Calculated properties

o-Hf0.5Zr0.5O2(100)/a-SiO2 heterostructure, Si atom (bonded to 3 O at 1.60 to 1.63 Å and 1 Si at 2.38 Å; 1.4 Å from the defect's centre; 4.9 Å into the amorphous SiO2 from the interface) at an O vacancy (charge 0; 5.7 Å into the amorphous SiO2 from the interface) in a stack by HSE06 ΔSCF (remark: atoms' shifts narrowly missed their lab check; one small model of the interface; the alloy is an ordered stand-in; the frozen core made Si's shifts 12% too large in test molecules) => core-level Si 2p binding-energy shift (relative to the same atom without the defect) -0.78 eV
SiO2/Si0.5Ge0.5(001) strained to Si, Si atom (bonded to 3 O at 1.62 to 1.65 Å and 1 Si at 2.51 Å; 1.3 Å from the defect's centre; 5.3 Å into the amorphous SiO2 from the interface) at an O vacancy (charge 0; 4.5 Å into the amorphous SiO2 from the interface) in a stack by PBEsol ΔSCF on HSE06 geometries (remark: atoms' shifts narrowly missed their lab check; one small model of the interface; the alloy is an ordered stand-in; a final state kept from drawing electrons into an empty level; the frozen core made Si's shifts 12% too large in test molecules; includes this model's interface dipole) => core-level Si 2p binding-energy shift (relative to the mean line inside the Si0.5Ge0.5 without the defect) 3.50 eV, initial-state part of the Si 2p shift (relative to the mean line inside the Si0.5Ge0.5 without the defect) 1.60 eV, final-state (screening) part of the Si 2p shift (relative to the mean line inside the Si0.5Ge0.5 without the defect) 1.90 eV
Si4O5N2 on (001)-oriented Si, Si atom (bonded to 1 O at 1.68 Å and 3 Si at 2.33 to 2.44 Å; bonded to the added O; 0.9 Å into the Si from the interface) at a Si dangling bond (backed by three Si, a model of the Pb1 centre) with added O (charge +1; 0.5 Å into the Si from the interface) in a stack by HSE06 ΔSCF (remark: atoms' shifts narrowly missed their lab check; one small model of the interface; the frozen core made Si's shifts 12% too large in test molecules) => core-level Si 2p binding-energy shift (relative to the same atom without the defect) 1.59 eV
SiO2/4H-SiC structure with polar interfaces, Si atom (bonded to 4 C at 1.86 to 1.89 Å; 2.5 Å from the defect's centre; 1.4 Å into the 4H-SiC from the interface at the C face (000-1) of 4H-SiC) at a C dangling bond (backed by three Si) with added NH2 (charge 0; 0.6 Å into the amorphous SiO2 from the interface at the C face (000-1) of 4H-SiC) in a stack by PBEsol ΔSCF on HSE06 geometries (remark: atoms' shifts narrowly missed their lab check; one small model of the interface; the frozen core made Si's shifts 12% too large in test molecules) => core-level Si 2p binding-energy shift (relative to the mean line inside the 4H-SiC without the defect) -0.19 eV, initial-state part of the Si 2p shift (relative to the mean line inside the 4H-SiC without the defect) -0.29 eV, final-state (screening) part of the Si 2p shift (relative to the mean line inside the 4H-SiC without the defect) 0.10 eV
Si3N4 on (001)-oriented Si, Si atom (bonded to 4 Si at 2.36 to 2.51 Å; 4.2 Å from the defect's centre; 8.1 Å into the Si from the other interface) at interstitial H (charge -1; 8.1 Å into the Si from the interface) in a stack by PBEsol ΔSCF on HSE06 geometries (remark: atoms' shifts narrowly missed their lab check; one small model of the interface; the frozen core made Si's shifts 12% too large in test molecules) => core-level Si 2p binding-energy shift (relative to the same atom without the defect) -0.59 eV, initial-state part of the Si 2p shift (relative to the same atom without the defect) -0.49 eV, final-state (screening) part of the Si 2p shift (relative to the same atom without the defect) -0.10 eV
SiO2/GaN(1-100), Si atom (bonded to 3 O at 1.61 to 1.66 Å and 1 Ga at 2.52 Å; 2.1 Å from the defect's centre; 1.1 Å into the amorphous SiO2 from the interface) at an N vacancy (charge -1; 0.6 Å into the GaN from the interface) in a stack by r2SCAN ΔSCF on HSE06 geometries (remark: atoms' shifts narrowly missed their lab check; one small model of the interface; the frozen core made Si's shifts 12% too large in test molecules) => core-level Si 2p binding-energy shift (relative to the mean line inside the amorphous SiO2 without the defect) -2.46 eV
amorphous SiO2 on amorphous InGaZnO4, Si atom (bonded to 4 O at 1.59 to 1.65 Å; 2.5 Å from the defect's centre; 2.6 Å into the amorphous SiO2 from the interface) at interstitial O (charge 0; 1.6 Å into the amorphous SiO2 from the interface) in a stack by PBEsol ΔSCF on HSE06 geometries (remark: atoms' shifts narrowly missed their lab check; one small model of the interface; the frozen core made Si's shifts 12% too large in test molecules) => core-level Si 2p binding-energy shift (relative to the same atom without the defect) -0.30 eV, initial-state part of the Si 2p shift (relative to the same atom without the defect) -0.26 eV, final-state (screening) part of the Si 2p shift (relative to the same atom without the defect) -0.04 eV
SiO2 on (110)-oriented Si, Si atom (bonded to 1 O at 1.65 Å and 3 Si at 2.33 to 2.38 Å; bonded to the added O; 0.8 Å into the Si from the interface) at interstitial O (charge 0; 0.7 Å into the Si from the interface) in a stack by PBEsol ΔSCF on HSE06 geometries (remark: atoms' shifts narrowly missed their lab check; one small model of the interface; the frozen core made Si's shifts 12% too large in test molecules) => core-level Si 2p binding-energy shift (relative to the same atom without the defect) 0.68 eV, initial-state part of the Si 2p shift (relative to the same atom without the defect) 0.41 eV, final-state (screening) part of the Si 2p shift (relative to the same atom without the defect) 0.27 eV
HfSiO4 on (001)-oriented Si, Si atom (bonded to 1 O at 1.78 Å and 2 Si at 2.36 to 2.37 Å; 0.0 Å from the defect's centre; 0.3 Å into the Si from the interface) at a Si dangling bond (backed by two Si and one O) (charge -1; 0.3 Å into the Si from the interface) in a stack by r2SCAN ΔSCF on HSE06 geometries (remark: atoms' shifts narrowly missed their lab check; one small model of the interface; the frozen core made Si's shifts 12% too large in test molecules) => core-level Si 2p binding-energy shift (relative to the same atom without the defect) -1.49 eV
heteroepitaxial Si0.75Ge0.25 on Si(001) constrained to the substrate's in-plane lattice constant, Si atom (bonded to 3 Si at 2.35 to 2.40 Å; 2.1 Å from the defect's centre; 7.6 Å into the Si from the other interface) at a Si vacancy (charge -1; spin moment 1 μB; 7.5 Å into the Si from the interface) in a stack by PBEsol ΔSCF on HSE06 geometries (remark: atoms' shifts narrowly missed their lab check; one small model of the interface; the mean of any spin-split line; includes a move of the unpaired electrons, which photoemission may not show; the frozen core made Si's shifts 12% too large in test molecules; includes this model's interface dipole) => core-level Si 2p binding-energy shift (relative to the mean line inside the Si0.75Ge0.25 without the defect) -0.83 eV
Si3N4 on the polar faces of Al0.25Ga0.75N, Si atom (bonded to 4 N at 1.70 to 1.78 Å; 3.4 Å from the defect's centre; 3.2 Å into the amorphous Si3N4 from the interface at the N face (000-1) of Al0.25Ga0.75N) at an N vacancy (charge +1; 4.0 Å into the amorphous Si3N4 from the interface at the N face (000-1) of Al0.25Ga0.75N) in a stack by PBEsol ΔSCF on HSE06 geometries (remark: atoms' shifts narrowly missed their lab check; one small model of the interface; the frozen core made Si's shifts 12% too large in test molecules) => core-level Si 2p binding-energy shift (relative to the same atom without the defect) 0.94 eV, initial-state part of the Si 2p shift (relative to the same atom without the defect) 1.05 eV, final-state (screening) part of the Si 2p shift (relative to the same atom without the defect) -0.11 eV
Mo(110)/a-SiO2/Mo(110) (+1.8 O/nm²), Si atom (bonded to 3 O at 1.64 to 1.70 Å and 1 N at 1.74 Å; bonded to the added N; 3.0 Å into the amorphous SiO2 from the electrode's outer plane) at N on O's site (1.5 Å outside the electrode's outer plane) in a stack by r2SCAN ΔSCF (remark: atoms' shifts narrowly missed their lab check; one small model of the interface; the stack has a lower, rebuilt form; the frozen core made Si's shifts 12% too large in test molecules) => core-level Si 2p binding-energy shift (relative to the same atom without the defect) -0.35 eV
zinc-blende GaSb (F-43m), Si on Sb's site next to a vacancy of Sb, charge +2, atom: Si with 4 Ga at 2.39 to 2.46 Å, part of the defect by HSE06 ΔSCF on r2SCAN geometries (remark: such values missed their lab check; one k-point can split like atoms by about 0.3 eV; the frozen core may make Si's shifts 10 to 20% too large) => core-level Si 2p binding-energy shift (relative to Si on Sb's site at charge -1) 0.65 eV
Si3N4 on the polar faces of GaN, Si atom (bonded to 4 N at 1.70 to 1.87 Å; 3.1 Å from the defect's centre; 2.3 Å into the amorphous Si3N4 from the interface at the Ga face (0001) of GaN) at an N dangling bond (backed by two Si) (charge +1; 3.6 Å into the amorphous Si3N4 from the interface at the Ga face (0001) of GaN) in a stack by PBEsol ΔSCF on HSE06 geometries (remark: atoms' shifts narrowly missed their lab check; one small model of the interface; the frozen core made Si's shifts 12% too large in test molecules) => core-level Si 2p binding-energy shift (relative to the same atom without the defect) 0.35 eV, initial-state part of the Si 2p shift (relative to the same atom without the defect) 0.37 eV, final-state (screening) part of the Si 2p shift (relative to the same atom without the defect) -0.02 eV
4H-SiC (P63mc), Pt_Si center, 4H polytype, charge +2, on the Si site with 4 C at 1.89 to 1.90 Å, atom: Si with 4 C at 1.87 to 1.91 Å, 3.1 Å from the defect by PBEsol ΔSCF on r2SCAN geometries (remark: such values missed their lab check; the frozen core may make Si's shifts 10 to 20% too large) => core-level Si 2p binding-energy shift (relative to the same site in the perfect crystal) 0.73 eV, core-level Si 2p binding-energy shift (relative to the mean over Si's sites in the perfect crystal) 0.75 eV
monoclinic HfO2(001) on amorphous SiO2, Si atom (bonded to 3 O at 1.62 to 1.64 Å and 1 Si at 2.32 Å; 1.4 Å from the defect's centre; 6.7 Å into the amorphous SiO2 from the other interface) at an O vacancy (charge 0; 6.2 Å into the amorphous SiO2 from the interface) in a stack by HSE06 ΔSCF (remark: atoms' shifts narrowly missed their lab check; one small model of the interface; the frozen core made Si's shifts 12% too large in test molecules) => core-level Si 2p binding-energy shift (relative to the same atom without the defect) -0.76 eV
Hf0.5Zr0.5O2/SiO2 gate stack on Si(001), Si atom (bonded to 3 O at 1.62 to 1.65 Å and 1 Si at 2.42 Å; 1.6 Å from the defect's centre; 2.6 Å into the amorphous SiO2 from the Si/SiO2 interface at the channel's lower face) at an O vacancy (charge 0; 2.3 Å into the amorphous SiO2 from the SiO2/Hf0.5Zr0.5O2 interface nearest the channel's lower face) in a stack by HSE06 ΔSCF (remark: atoms' shifts narrowly missed their lab check; one small model of the interface; includes a wider rearrangement of the stack; the frozen core made Si's shifts 12% too large in test molecules; includes this model's interface dipole) => core-level Si 2p binding-energy shift (relative to the mean line inside the Si without the defect) 2.94 eV
SiO2 with an underlying Si3N4 layer, Si atom (bonded to 4 N at 1.65 to 1.80 Å; 2.8 Å from the defect's centre; 3.4 Å into the amorphous Si3N4 from the interface) at interstitial O (charge -2; 3.2 Å into the amorphous Si3N4 from the interface) in a stack by r2SCAN ΔSCF on HSE06 geometries (remark: atoms' shifts narrowly missed their lab check; one small model of the interface; not converged with the cell's size; the frozen core made Si's shifts 12% too large in test molecules) => core-level Si 2p binding-energy shift (relative to the mean line inside the amorphous Si3N4 without the defect) -1.39 eV
SiO2 on Si0.75Ge0.25(110) strained to Si, Si atom (bonded to 4 O at 1.57 to 1.74 Å; 2.3 Å from the defect's centre; 2.3 Å into the amorphous SiO2 from the interface) at interstitial H (charge +1; 1.2 Å into the amorphous SiO2 from the interface) in a stack by HSE06 ΔSCF (remark: atoms' shifts narrowly missed their lab check; one small model of the interface; the frozen core made Si's shifts 12% too large in test molecules) => core-level Si 2p binding-energy shift (relative to the same atom without the defect) 1.40 eV
SiO2 on diamond(111), Si atom (bonded to 4 O at 1.61 to 1.62 Å; 4.5 Å into the amorphous SiO2 from the interface) in a stack by PBEsol ΔSCF on HSE06 geometries (remark: atoms' shifts narrowly missed their lab check; one small model of the interface; the frozen core made Si's shifts 12% too large in test molecules) => core-level Si 2p binding-energy shift (relative to the mean line inside the amorphous SiO2) 0.00 eV, initial-state part of the Si 2p shift (relative to the mean line inside the amorphous SiO2) 0.00 eV, final-state (screening) part of the Si 2p shift (relative to the mean line inside the amorphous SiO2) 0.00 eV
a-SiO2 on monolayer MoS2, Si atom (bonded to 4 O at 1.57 to 1.77 Å; 3.4 Å from the defect's centre; 4.5 Å into the amorphous SiO2 from the interface) at an O vacancy (charge +2; 2.7 Å into the amorphous SiO2 from the interface) in a stack by HSE06 ΔSCF on HSE06+D3(BJ) geometries (remark: atoms' shifts narrowly missed their lab check; one small model of the interface; atoms move off their sites; not converged with the cell's size; the frozen core made Si's shifts 12% too large in test molecules) => core-level Si 2p binding-energy shift (relative to the same atom without the defect) 1.73 eV
amorphous Al2O3 on amorphous SiO2, Si atom (bonded to 1 H at 1.48 Å and 4 O at 1.70 to 1.78 Å; bonded to the added H; 4.1 Å into the amorphous SiO2 from the interface) at interstitial H (charge -1; 4.5 Å into the amorphous SiO2 from the interface) in a stack by PBEsol ΔSCF on HSE06 geometries (remark: atoms' shifts narrowly missed their lab check; one small model of the interface; the frozen core made Si's shifts 12% too large in test molecules) => core-level Si 2p binding-energy shift (relative to the mean line inside the amorphous SiO2 without the defect) -2.34 eV, initial-state part of the Si 2p shift (relative to the mean line inside the amorphous SiO2 without the defect) -2.05 eV, final-state (screening) part of the Si 2p shift (relative to the mean line inside the amorphous SiO2 without the defect) -0.29 eV
rhombohedral LaAlO3 (R-3c), Ca_La-Si_Al, charge 0, atom: Si with 6 O at 1.79 to 1.83 Å, part of the defect by HSE06 ΔSCF on r2SCAN geometries (remark: such values missed their lab check; the frozen core may make Si's shifts 10 to 20% too large) => core-level Si 2p binding-energy shift (relative to Si on Al's site at charge +1) -0.13 eV
Si2N2O on Si(001), Si atom (bonded to 1 F at 1.61 Å and 3 Si at 2.36 to 2.44 Å; bonded to the added F; 1.1 Å into the Si from the interface) at a Si dangling bond (backed by three Si) with added F (charge 0; 0.3 Å into the Si from the interface) in a stack by r2SCAN ΔSCF on HSE06 geometries (remark: atoms' shifts narrowly missed their lab check; one small model of the interface; the frozen core made Si's shifts 12% too large in test molecules) => core-level Si 2p binding-energy shift (relative to the mean line inside the Si without the defect) 1.24 eV
diamond cubic Si, Bi_Si-In_Si, charge 0, atom: Si with 3 Si at 2.33 Å and 1 In at 2.49 Å, 2.5 Å from the defect by HSE06 ΔSCF on r2SCAN geometries (remark: such values missed their lab check; one k-point can split like atoms by about 0.3 eV; the frozen core may make Si's shifts 10 to 20% too large) => core-level Si 2p binding-energy shift (relative to the perfect crystal) -0.50 eV